Simulation summary

At the rVV10 level, I_Te in Hf3Te2 [I4/mmm] (1-in-10 replacement) shows a density of states within about 0.4 eV of the Fermi level of 0.633 states/eV per atom. At the r2SCAN meta-GGA level, a (101) slab of WFe5Al4 [P4/mmm] (8.5 Å slab) (remark: doubtful: the cell isn't fully relaxed) shows a net moment of 0.7 μB per atom. According to r2SCAN meta-GGA, Sr substituting for K (site 2 of 2) in K2Li4AsSb [Pmm2] (1 in 8) has a lattice constant a of 4.623 Å, a lattice constant b of 6.544 Å, a lattice constant c of 6.703 Å, a mean distance from the doped site to its 12 nearest neighbours of 3.594 Å and a change in volume per atom of -0.392 %. According to r²SCAN+SOC, a (110) slab of Ba5Mg4Ga [P4/mmm] (8.8 Å slab) (remark: doubtful: it includes the strain energy of another functional's geometry) has a surface energy of 0.5 J/m². At the vdW-DF2 level, Sr2Ba3CaN2Sb2 [Fmmm] shows an elastic Debye temperature of 262.6 K. According to SevenNet-0 (machine-learned potential), Rb2CaZn2SeS3 [Cm] has a volume of 27 Å³ per atom. At the DFT (PBEsol) level, a (101) slab of Mo4Rh5Zn [P4/mmm] (10.8 Å slab) shows a density of states within about 0.2 eV of the Fermi level of 0.802 states/eV per atom. At the r2SCAN meta-GGA level, a neutral Cs vacancy in CsH2N [P1] (52-atom cell, from the pure elements) shows a defect formation energy of 2.8 eV. According to HISS, As_Te (site 1 of 2) in Cd3Hg3S4Te2 [P3m1] (1-in-6 replacement) (remark: doubtful) has a net spin moment of the cell of 0.000 μB and a largest spin moment on one atom of 0.023 μB. At the DFT (PBEsol) level, Ga substituting for Al (next to 5 Al, 4 Ni, 4 Ru and 1 Ti) in TiRu2NiAl2 [P4mm] (1 in 8) shows a substitution energy of 0.5 eV. According to HISS, a (11-20) slab of RbEuS2 [R-3m] (6.2 Å slab) (remark: doubtful: the result may have an error that comes from the set-up or the analysis) has a largest spin moment on one atom of 6.219 μB. According to HSE06 hybrid DFT, Sr2TiTaO6 [Fm-3m] has a density of states within about 0.4 eV of the Fermi level of 0.172 states/eV per atom. At the r2SCAN meta-GGA level, Nb_Zr in Ba2ZrTiO6 [Fm-3m] (1-in-4 replacement) (remark: doubtful) shows a net spin moment of the cell of 0.333 μB and a largest spin moment on one atom of 0.101 μB. According to r2SCAN meta-GGA, Ti3V3Pt2 [R32] has a calculated band gap of 0.0 eV. At the DFT (PBEsol) level, P substituting for Se (next to 2 Mn and 3 Ni) in a sheet of MnCoNiSe3 (1 in 18) (remark: doubtful) shows a work function of 4.7 eV. At the DFT-LDA level, P_C in Al4CO4 [Cmc2_1] (1-in-6 replacement) (remark: doubtful: it includes the strain energy of another functional's geometry) shows a substitution energy of 2.3 eV. At the PET-OMat-S (machine-learned potential) level, the (110) surface of Mg3IrCu [Cmcm] (8.6 Å film) shows a surface energy of 1.1 J/m². At the r2SCAN meta-GGA level, MnFeRhSi [F-43m] shows a density of states within about 0.4 eV of the Fermi level of 0.598 states/eV per atom, a spin polarisation near the Fermi level of 74.60 % and a largest spin moment on one atom of 3.221 μB. According to r²SCAN+rVV10, a neutral O vacancy (site 2 of 8) in MgZn7O8 [R3m] (48-atom cell, from the pure elements) (remark: doubtful: it includes the strain energy of another functional's geometry) has a defect formation energy of 4.3 eV. At the DFT-LDA level, a sheet of HfTiSnS6 [Cm] (1-layer slab) (remark: doubtful: it includes the strain energy of another functional's geometry) shows an energy of formation of -1.1 eV per atom. According to HSE06+D3(BJ), Ga7AlTe4Se4 [P3m1] has a calculated widest gap near the Fermi level of 0.903 eV and a calculated gap between filled and empty levels of 0.903 eV. At the HSEsol level, a (010) slab of BaSnS3 [Pnma] (5.9 Å slab) shows a calculated smallest direct gap of 2.855 eV. According to HISS, a sheet of ordered PtS0.75Se1.25 [Cm] (number of layers: 2) has a calculated smallest direct gap of 1.800 eV. According to r²SCAN+D3(BJ)+SOC, BaPtGa3 [I4mm] has a density of states within about 0.2 eV of the Fermi level of 0.461 states/eV per atom.